Simulation summary

compound  space group  lab value  theory  formation energy per atom [eV/atom]
RbLi2AcF6  P4/mmm  -  GGA-PBEsol  -3.39
ZrTiNb2  F-43m  -  r²SCAN  0.08
LiZn2  P6/mmm  -  r²SCAN  -0.16
KTi2Bi2H  P4/mmm  -  GGA-PBEsol  -0.34
Cs₂HgS₂  Pbam  -  r²SCAN+rVV10  -1.05
SnSb₂Te₄  R3̄m  formation enthalpy = -143.6 kJ/mol (298 K, EMF measurements)  r²SCAN+rVV10  -0.18
CaY2Co2  R-3m  -  r²SCAN  -0.10
Heusler LiNi2Ge  Fm-3m  -  r²SCAN  -0.32
TlInSe2  P63/mmc  -  r²SCAN  -0.65
Li₂CuBr₂Cl  Cmc2₁  -  r²SCAN+rVV10  -1.37
ScMoZn₄  F4̄3m  -  r²SCAN  -0.17
ZnCrF6  R-3  -  GGA-PBEsol  -2.39
Sr₂PdH₄  I4/mmm  -  r²SCAN  -0.63
KNaTa2O6  R3m  -  r²SCAN  -2.90
antiperovskite Fe₃SnN  Pm3̄m  -  r²SCAN  0.08
LiSc₂F₇  P4/mbm  -  r²SCAN  -3.97